DFT results

Q: What does HSE06 (partly with r2SCAN force constants) + T-matrix and Boltzmann transport give for Mn substituting for Ga in monoclinic Ga2O3 (octahedrally coordinated Ga site, +1 charge state, spin with 3 unpaired electrons, without carrier scattering, 1e20 cm⁻³ defects, axis convention b < c < a) (remark: the same calculation in r2SCAN missed its lab check on dopants that give free carriers; the defect's scattering is probably a little low; leaves out scattering by the defect's spin or reorientation)?
A: The lattice thermal conductivity at 300 K (along a) is 11.8 W/(m K), the lattice thermal conductivity at 300 K (along b) is 18.9 W/(m K) and the lattice thermal conductivity at 300 K (perpendicular to a and b) is 15.9 W/(m K).

Q: What does r2SCAN + T-matrix and Boltzmann transport give for S substituting for C in 3C-SiC [F-43m] (net charge: +1, unpaired electrons: 1, free-carrier scattering omitted) (remark: this method missed its lab check on dopants that give free carriers; the defect's scattering is probably a little low; leaves out scattering by the defect's spin or reorientation; may not be converged in the phonon mesh; sensitive to a small gap between the defect's levels)?
A: The lattice thermal conductivity at 300 K (1e17 defects/cm³) is 504 W/(m K), the lattice thermal conductivity at 300 K (1e18 defects/cm³) is 497 W/(m K), the lattice thermal conductivity at 300 K (1e19 defects/cm³) is 445 W/(m K), the lattice thermal conductivity at 300 K (1e20 defects/cm³) is 303 W/(m K) and the lattice thermal conductivity at 300 K (1e21 defects/cm³) is 159 W/(m K).